Formula; Case; Functional; Remark; d(Zn–O) between the attacked and leaving atoms [Å]; Zn···O separation of the attacked centre and the guest molecule's O [Å]; Distance between the O of the molecule and the transferred H [Å]; Leaving O–transferred H separation [Å]
non-crystalline Zn2SiO4; reaction Zn-O + CH3OH → Zn-OCH3 + H-O of one molecule with one Zn-O bond, at one 2.05 Å bond picked for a low transition state and for a low product, with the attacked Zn bonded to 4 O, and the leaving O to 1 Si and 2 Zn at angles of 121° and 122° to the bond, in the product; r²SCAN+rVV10; "a learned potential made the glass; other bonds change too"; 3.01; 1.97; 2.24; 0.98